Within DFT-r2SCAN, silicon carbide in F-43m, no. 216 (under uniaxial compression along [100], all other stress components relaxed) is found to have a dilatation ΔV/V<sub>0</sub> at an applied compressive strain of 24% of -10.7 %, a dilatation ΔV/V<sub>0</sub> at an applied compressive strain of 26% of -11.5 %, a dilatation ΔV/V<sub>0</sub> at an applied compressive strain of 28% of -12.4 % and a dilatation ΔV/V<sub>0</sub> at an applied compressive strain of 30% of -13.4 %.
Within harmonic transition-state theory on optB88-vdW//rev-vdW-DF2, the reaction HCOOH* → COOH* + H* on Mo(321) precovered with 6.3 Br per nm² (1.11 nm² cell) (remark: the same calculation in rev-vdW-DF2 missed its lab check on clean surfaces' barriers; any barrier to entering the layer is left out) is found to have a log10 of the probability of reaction per impinging gas molecule at 300 °C, provided the layer does not block it of -1.1.
polar orthorhombic (Pca21) HfO2 with uncompensated vacancies on 1.56% of the O sites ((001) film at 0% biaxial strain, Hf32O63 cell, uniform polarization reversal through the tetragonal structure) was studied in DFT (LDA) (remark: not checked against measurements), where its ferroelectric switching energy barrier equals 81.6 meV per formula unit, its total energy change on polarization reversal with the dopant configuration frozen equals 0.1 meV per formula unit and its ferroelectric polarization P<sub>s</sub> along c, half of the total reversal 2P_s equals 57.6 μC cm⁻².
Within PBEsol ΔSCF on r²SCAN+rVV10 geometries, an N atom (bonded to 3 C, and to Hf of the surface) of intact adsorbed NMe3 on bare monoclinic HfO2(-111) (coverage 0.76 per nm²) (remark: its lab check passed, but had no case like this) is found to have an E<sub>B</sub>(N 1s) (adsorbate-free surface E<sub>vac</sub> = 0, calibrated to one experimental line) of 405.64 eV.
the aqueous cleavage of the Si-N bond of the silicon oxynitride cluster model Si(OSiH<sub>3</sub>)(NH<sub>2</sub>)<sub>2</sub>-NHSiH<sub>3</sub> by two HF (1 M pre-complexed etchant, +3 explicit H2O, associative route) was studied in r²SCAN-D4/SMD//B3LYP-D4 (remark: this method missed its lab check), where its free energy of adduct intermediate IM3 with respect to the isolated reactants at 25 °C equals -65.7 kJ/mol, its ΔG(isolated reactants → TS4 with 2 H transfers) at 25 °C equals -56.8 kJ/mol, its Gibbs free energy change from the separated reactants to the fourth intermediate (an adduct) at 25 °C equals -75.6 kJ/mol, its free energy at 25 °C of the 5th transition state, with 2 H transfers, taking the separated reactants as zero equals -63.0 kJ/mol, its free-energy difference at 25 °C (fifth intermediate, an adduct, minus separated reactants) equals -88.8 kJ/mol and its free energy of the sixth transition state (Si-N bond breaking) relative to the isolated reactants at 25 °C equals -74.4 kJ/mol.
a C dangling bond with three Si back bonds near the interface of SiO<sub>2</sub> on 4H-SiC{0001} polar faces (0.8 Å into the 4H-SiC from interface 2, the C face, (000-1), of 4H-SiC against SiO2, total charge +1, reaction: among the atoms of C-H + H on an anion, a step that breaks O-H and forms C-H) was studied in r²SCAN + transition-state theory with a kT/h prefactor (remark: one path at one site in one model; a more direct path may be much lower; the same calculation in HSE06 missed its lab check), where its log10 of the ZPE-corrected reverse rate constant in s⁻¹ at 125 °C equals 8.5 and its log10 of the ZPE-corrected reverse rate constant in s⁻¹ at 400 °C equals 10.5.
Au migration by the interstitial mechanism in θ-Al2O3 in C2/m (path: the lowest for long-range travel along one line, charge +1) was studied in DFT-r2SCAN (remark: not checked against measurements), where its E<sub>m</sub> equals 0.41 eV.
the gas-phase protolysis SiI2(CH3)(N(CH3)2) + HI → SiI3N(CH3)2 + CH4 was studied in ωB97M-V//ωB97X-D3(BJ), where its reaction enthalpy ΔH<sub>r</sub> (298 K) equals -59.5 kJ/mol, its Gibbs free energy change for the reaction at 100 °C and 1 bar equals -53.9 kJ/mol, its Gibbs free energy change for the reaction at 200 °C and 1 bar equals -51.7 kJ/mol, its Gibbs free energy change for the reaction at 300 °C and 1 bar equals -49.2 kJ/mol and its Gibbs free energy change for the reaction at 400 °C and 1 bar equals -46.5 kJ/mol.
Within DFT-r2SCAN, ruthenium monosilicide in Pm-3m, no. 221 (under uniaxial strain perpendicular to (100), in-plane lattice parameters fixed) (remark: run without spin, though a magnetic state lies lower at the highest stress; past the first instability in r2SCAN) is found to have a σ<sub>true</sub> at 30% tensile strain of 46.6 GPa, a σ<sub>true</sub> at 33% tensile strain of 47.4 GPa, a σ<sub>true</sub> at 36% tensile strain of 48.1 GPa, a σ<sub>true</sub> at 39% tensile strain of 48.5 GPa, a σ<sub>true</sub> at 42% tensile strain of 48.6 GPa and a σ<sub>true</sub> at 45% tensile strain of 48.3 GPa.
A Zn atom (neighbours O at 1.92, 1.93, 2.05 and 2.12 Å; nearest metal Ga at 2.78 Å; 3.74 Å from the defect) at an O vacancy (charge +2; the missing O was bonded to 2 Ga and 2 Zn; nearest metals Ga at 1.9 Å, Zn at 2.4 Å, Ga at 2.4 Å, Zn at 2.5 Å and Zn at 3.6 Å) in amorphous In-Ga-Zn oxide (In:Ga:Zn = 2:1:3) was studied in LAK ΔSCF on r²SCAN geometries (remark: not checked against measurements; a learned potential made the glass; includes a lasting rearrangement of the glass; without the cell's charged background, about 0.2 eV higher per unit of positive charge), where its Zn 2p core-level shift (CLS) from the mean Zn binding energy in the pristine film equals 0.39 eV.
antipolar o-ZrO<sub>2</sub> (Pbca) with 12.5% Eu cation substitution compensated by 3.12% vacancies on the O sublattice (σ = 0, single SQS configuration, Zr<sub>28</sub>Eu<sub>4</sub>O<sub>62</sub>) was studied in DFT-r2SCAN (remark: not checked against measurements; a more distorted form of the stress-free polar phase is lower), where its energy relative to the polar o-phase (Pca2_1) equals -12.1 meV per formula unit.
Within HISS, the Al<sub>Si</sub>-H<sub>i</sub> complex in quartz (silicon dioxide) in P3<sub>2</sub>21, no. 154 (spin-polarized, total moment 1 μB at charge state -1 and 0 μB at charge state -2) (remark: one charge is never the lowest (negative U); the pair isn't bound at some charges; one vibration describes it poorly; such barriers missed their lab check, and real ones can be far lower) is found to have a classical thermal barrier for electron capture from the 1D configuration-coordinate model, starting charge state -1 of 0.07 eV, a Marcus barrier height for electron trapping at the defect with charge -1 of 0.02 eV and a hole capture barrier from Marcus theory (initial charge state -2) of 1.39 eV.
Within harmonic transition-state theory on rev-vdW-DF2, the reaction Ru(cymene)(tmm)* → Ru(CH2C(CH)CH2)(cymene)* + H* on Ru(0001) precovered with 7.5 NH per nm² (1.59 nm² cell, cymene: p-cymene, tmm: trimethylenemethane) (remark: this method missed its lab check on clean surfaces' barriers; the layer has a lower arrangement that the search missed; may be too fast, as any rise to the separated fragments isn't counted) is found to have a log10(k<sub>f</sub>/s⁻¹) at 200 °C of 5.1, a log10(k<sub>f</sub>/s⁻¹) at 300 °C of 6.4 and a log10(k<sub>f</sub>/s⁻¹) at 400 °C of 7.3.
the aqueous cleavage of the Si-O bond of SiH(GeH3)2-OH (a cluster model of SiGe) by HF with H3O⁺ (3 further explicit waters, etchant at 1 mol/L, its parts already together, an alternative to the lowest path found, direct path with no adduct) was studied in PBE0-D3(BJ)/SMD//B3LYP-D4 (remark: this method missed its lab check), where its Gibbs free energy barrier at 25 °C (largest rise from the reactants or any preceding minimum) equals 49.4 kJ/mol.
Within binary-encounter-Bethe (BEB) theory on G0W0 levels//ωB97X-D3(BJ), gaseous ZnBr2 (name: zinc dibromide) (remark: not checked against measurements) is found to have an E(σ<sub>max</sub>) for electron-impact ionization of 66 eV.
Within HSE06//r²SCAN+rVV10, the reaction O(g) → O(surface) on Ge(111):H (1 ML H on the top Ge atoms) after adsorption of 14.4 O per nm² (surface area of 1.25 nm² per cell) (remark: r2SCAN+rVV10 missed its lab check on metals; a rebuilt layer, which a real surface needn't reach) is found to have a mean reaction energy between zero coverage and this coverage of -5.12 eV.
Within DFT-HSE06, the B<sub>Al</sub>-Zr<sub>Al</sub> complex in w-aluminum nitride (charge -1, spin 1, about Cs symmetry, nucleus: N with 1 B at 1.45 Å, 2 Al at 1.91 Å and 1 Zr at 2.13 Å, 2.13 Å from the atom with the most spin) (remark: sensitive to the k-mesh; the sign means little, as η is near 1) is found to have a ¹⁴N NQCC of -0.68 MHz and an asymmetry parameter of the electric-field-gradient (EFG) tensor of 0.93.
An O atom (bonded to 2 In and 2 Zn; 3.89 Å from the defect) at interstitial H (charge -1; as a hydroxyl; nearest metals Zn at 2.4 Å, Zn at 2.5 Å, Zn at 2.5 Å, Zn at 2.5 Å and In at 3.1 Å) in In-Zn-O in the amorphous phase (In:Zn at. ratio 1:2) was studied in DFT-r2SCAN (remark: such values missed their lab check; a learned potential made the glass; it may ionize in a larger cell; metals trap two of the electrons, and in HSE06 such forms are almost never as stable as charge +1; includes a lasting rearrangement of the glass), where its ¹⁷O quadrupole coupling constant (C_Q) equals 3.91 MHz and its EFG tensor asymmetry equals 0.80.
Within RPBE//r²SCAN+rVV10, the etch step H2O2(g) → H2O (near the surface, with no covalent bond to it) + O (on the site's neighbour Si and a further Si), with the surface's Si-Si and P-Si parted (the first reaction of H2O2 near the Si-Si back bond of (*Si)2(*SiH)SiH; doped with P; P in place of a subsurface Si, two bonds from the site) on Si(100)-(2×1), with one H on each dimer atom (1.18 nm² cell) (remark: r2SCAN+rVV10 missed its lab check on barriers; a state is metallic, and so sensitive to the k-mesh; another bond may react more easily; for very heavy doping, and the dopant's effect is uncertain by about 0.1 eV) is found to have an E<sub>act</sub> (adsorbed reactants → TS) of 0.22 eV, an energy of the transition state with respect to the infinitely separated reactants of 0.36 eV, a ΔE‡_rev of 3.76 eV and an overall energy barrier (largest rise from any state to a later one) of 0.36 eV.
The band of the bend of NH bonded to Ga and Si (the higher in wavenumber of 2 such; one mode per cell) at the reacting site after the step N-H* + SiMe3(NMe2) → N-SiMe3* + HNMe2 on (10-10) surface of GaN with one NH<sub>2</sub> group bonded to each outermost gallium and one hydrogen atom to each outermost nitrogen (in-plane cell area of 1.0 nm²) was studied in r²SCAN+rVV10 (remark: the product may have lower forms), where its harm. freq. equals 1179 1/cm.
Within harmonic transition-state theory on optB88-vdW//rev-vdW-DF2, the reaction AlH(EtCp)* → AlH* + (EtCp)* on Al/Ru-terminated RuAl(110) (remark: the same calculation in rev-vdW-DF2 missed its lab check on barriers; an adsorbate's ring lies on the surface, and has nearly left its metal) is found to have a log10(k<sub>f</sub>/s⁻¹) at 200 °C of 8.1, a log10(k<sub>f</sub>/s⁻¹) at 300 °C of 9.2 and a log10(k<sub>f</sub>/s⁻¹) at 400 °C of 9.9.
An O atom (bonded to 3 In; to 4 In without the defect; 3.06 Å from the defect) at an O vacancy with one H 3.7 Å away (charge -1; as H on metal; the missing O was bonded to 2 In and 1 Ga; the metals nearest to the vacant site are In at 2.0 Å, In at 2.0 Å, In at 3.4 Å, In at 3.4 Å and In at 3.5 Å) in amorphous In-Ga oxide (In:Ga = 3:1) was studied in DFT-r2SCAN (remark: not checked against measurements; a learned potential made the glass; metals trap two of the electrons, and in HSE06 such forms are almost never as stable as charge +1; without the cell's charged background, about 0.2 eV higher per unit of positive charge; with the core hole its sign may differ), where its O 1s binding energy shift in the initial-state approximation, relative to the O mean in the pristine film equals -0.49 eV and its initial-state ΔBE(O 1s) vs. the same atom without the defect equals -0.34 eV.
The 60 In atoms in In-Zn-O in the amorphous phase (In:Zn at. ratio 5:1) (non-defective cell, melt-quench realization 3) was studied in DFT-r2SCAN (remark: not checked against measurements; a learned potential made the glass), where its mean In 1s core-level binding-energy shift in the initial-state approximation for the 28 sites bonded to 5 O, with respect to the mean of all In sites equals 0.09 eV and its mean In 1s core-level binding-energy shift in the initial-state approximation for the 30 sites bonded to 6 O, with respect to the mean of all In sites equals -0.09 eV.
Within r²SCAN ΔSCF on r²SCAN+rVV10 geometries, an O atom (bonded to N, and to Cu of the surface) of intact adsorbed Co(CO)3(NO) on pristine copper (111) substrate (surface coverage 1.14 nm⁻²) (remark: its lab check passed, but had no case like this) is found to have an E<sub>B</sub>(O 1s) (E<sub>F</sub> = 0, calibrated to one experimental line) of 530.29 eV.
Within ωB97X-D3(BJ), the reactant complex of the gas-phase protolysis Mo(CH3O)2Cl2 + CH3OH → Mo(CH3O)3Cl + HCl (triplet) is found to have a hydrogen–chlorine distance for the bond that the reaction forms of 2.78 Å and a MBO of the H–Cl bond that forms in the reaction of 0.00.
A Zn atom (bonded to 4 O; 2.85 Å from the defect) at an O vacancy with one H 2.3 Å away (charge -1; as H on metal; the missing O was bonded to 1 In and 3 Zn; the metals nearest to the vacant site are In at 1.9 Å, Zn at 2.0 Å, Zn at 2.2 Å, Zn at 2.2 Å and In at 3.0 Å) in In-Zn-O in the amorphous phase (In:Zn at. ratio 1:1) was studied in LAK on r²SCAN geometries (remark: such values missed their lab check; a learned potential made the glass; it may ionize in a larger cell; metals trap two of the electrons, and in HSE06 such forms are almost never as stable as charge +1), where its nuclear quadrupole coupling constant C_Q of ⁶⁷Zn equals 18.5 MHz.
Within DD-RSH-CAM, interstitial Pd in cubic SrTiO3 in Pm-3m (remark: a lower state may be missing; less sure for a partly filled d or f shell; this method missed its lab check) is found to have a (2+/+) level relative to the valence band maximum of 3.17 eV, a (2+/+) level's depth below the conduction band minimum of 1.10 eV, a (+/0) level relative to the valence band maximum of 3.96 eV and a (+/0) level's depth below the conduction band minimum of 0.31 eV.
The Hf<sub>Y</sub>-O<sub>i</sub> complex in cubic yttrium(III) oxide (charge 0, spin 1/2, on the Y site with 6 O at a mean 2.28 Å, about C1 symmetry, nucleus: Y with 7 O at 2.23 to 2.52 Å, 2.52 Å from the atom with the most spin) was studied in DFT-HSE06 (remark: this charge is never the stable one), where its site spin magnetisation (Voronoi-cell integration) equals 0.005 electrons, its p-orbital spin population in the atom's PAW sphere equals 0.005 electrons, its integrated d spin density inside the atomic PAW sphere equals 0.004 electrons and its N<sub>f</sub>↑ − N<sub>f</sub>↓ in the atom's PAW sphere equals 0.002 electrons.
An O atom (bonded to 2 Ga and 1 Zn; 2.82 Å from the defect) at an O vacancy with one H 2.8 Å away (charge -1; as H on metal; the missing O was bonded to 3 Ga; the metals nearest to the vacant site are Ga at 1.5 Å, Ga at 1.6 Å, Ga at 2.5 Å, Zn at 3.3 Å and Zn at 3.7 Å) in Ga-Zn-O in the amorphous phase (Ga:Zn at. ratio 1:2) was studied in DFT-r2SCAN (remark: not checked against measurements; a learned potential made the glass; metals trap two of the electrons, and in HSE06 such forms are almost never as stable as charge +1; without the cell's charged background, about 0.2 eV higher per unit of positive charge; with the core hole its sign may differ), where its O 1s binding energy shift in the initial-state approximation, relative to the O mean in the pristine film equals -0.07 eV and its initial-state ΔBE(O 1s) vs. the same atom without the defect equals -0.04 eV.
Within DFT-HSE06, the W<sub>Hf</sub>-H<sub>i</sub> complex in ordered Hf<sub>0.5</sub>Zr<sub>0.5</sub>O<sub>2</sub> in Pc, no. 7 (polar orthorhombic phase, Hf and Zr in alternate (001) planes, charge 0, spin 1/2, about C1 symmetry, nucleus: W with 1 H at 1.65 Å and 7 O at 2.05 to 2.22 Å, part of the defect and with the most spin) is found to have a site spin magnetisation (Voronoi-cell integration) of 0.795 electrons, a s-projected spin magnetization within the atom's PAW sphere of 0.036 electrons, a p-orbital spin population in the atom's PAW sphere of 0.003 electrons and an integrated d spin density inside the atomic PAW sphere of 0.775 electrons.
Within DFT-r2SCAN, B migration by the interstitial mechanism in TaSi2 in P6222 (at the highest saddle for diffusion within the (001) plane, B next to 2 Si and 1 Ta, host Si displaced off the lattice sites) is found to have a minimum B-Si distance of 1.86 Å, a minimum B-Ta distance of 2.20 Å, a distance from B to the nearest ideal Si lattice site (vacant) of 0.84 Å and a jump length of B of 2.39 Å.
Within HSE06 on r²SCAN geometries, an O atom (bonded to 2 Ga and 1 Zn; 3.91 Å from the defect) at interstitial H (charge +1; as a hydroxyl; nearest metals Zn at 2.3 Å, Ga at 2.4 Å, Zn at 2.8 Å, Ga at 3.0 Å and Ga at 3.1 Å) in amorphous Ga-Zn oxide (Ga:Zn = 2:1) (remark: such values missed their lab check; a learned potential made the glass) is found to have a ¹⁷O quadrupole coupling constant (C_Q) of 5.33 MHz.